Calculated properties

Au$_{2}$ZnGa$_{8}$ (C2/m, No. 12) by r2SCAN meta-GGA → mean Bader charge on gold atoms -0.75 e, mean Bader charge on zinc atoms 0.34 e, mean Bader charge on gallium atoms 0.15 e
Sc$_{3}$Au$_{4}$Si$_{4}$ (Immm, No. 71) by r2SCAN meta-GGA → ε$_{2}$ at 3 eV excluding the intraband (Drude) term 17, ε$_{2}$ at 5 eV excluding the intraband (Drude) term 8.3
C$_{18}$F$_{16}$ (P-1, No. 2) by HSE06 hybrid DFT → theoretical smallest direct band-gap energy E$_{g}$,dir 3.53 eV, theoretical SOC-corrected band gap 3.53 eV
BeSnN2 (I-42d) by r2SCAN meta-GGA → bulk modulus 169 GPa
Cs2H3AsSeO8 (P-1) by r2SCAN meta-GGA → average volume of cesium atoms by Bader partitioning 37.2 Å^3, average volume of hydrogen atoms by Bader partitioning 1.4 Å^3, average volume of arsenic atoms by Bader partitioning 8.5 Å^3, average volume of selenium atoms by Bader partitioning 8.9 Å^3, average volume of oxygen atoms by Bader partitioning 19.1 Å^3
AgIn$_{6}$Sn (P-1, No. 2) by r2SCAN meta-GGA → mean Bader charge on silver atoms -0.47 e, mean Bader charge on indium atoms 0.13 e, mean Bader charge on tin atoms -0.28 e
Mg$_{5}$Rh$_{6}$As (Immm, No. 71) by r2SCAN meta-GGA → elastic constant C$_{11}$ 252 GPa, elastic constant C$_{12}$ 89.3 GPa, elastic constant C$_{13}$ 80.4 GPa, elastic constant C$_{22}$ 226 GPa, elastic constant C$_{23}$ 96.8 GPa, elastic constant C$_{33}$ 250 GPa
CsIn(HPO4)2 (P21/c) by r2SCAN meta-GGA → per-atom electron population of the occupied Cs(5p) states 6.0, barycentre of the filled part of the Cs 5p band referenced to the valence band edge E$_{v}$ -5.87 eV, per-atom electron population of the occupied In(5s) states 0.5, barycentre of the filled part of the In 5s band referenced to the valence band edge E$_{v}$ -6.24 eV, per-atom electron population of the occupied In(5p) states 0.8, barycentre of the filled part of the In 5p band referenced to the valence band edge E$_{v}$ -4.56 eV
D0a NbNi$_{3}$ by r2SCAN meta-GGA → ε$_{2}$ at 3 eV excluding the intraband (Drude) term 28, ε$_{2}$ at 5 eV excluding the intraband (Drude) term 10
Sc$_{2}$InP (R-3m, No. 166) by r2SCAN meta-GGA → E$_{form}$ -1.1 eV atom⁻¹
Mg$_{2}$Ni$_{2}$Sn (Immm, No. 71) by r2SCAN meta-GGA → reflectivity (450 nm) 51 %, reflectivity (550 nm) 50 %, reflectivity (633 nm) 54 %, reflectivity (650 nm) 55 %
SrCaBi4 (Pm) by r²SCAN+rVV10 → orbital-resolved DOS at E$_{F}$ for Sr 4d (eV⁻¹ per Sr atom) 0.13, orbital-resolved DOS at E$_{F}$ for Ca 3d (eV⁻¹ per Ca atom) 0.12, orbital-resolved DOS at E$_{F}$ for Bi 6s (eV⁻¹ per Bi atom) 0.019, orbital-resolved DOS at E$_{F}$ for Bi 6p (eV⁻¹ per Bi atom) 0.29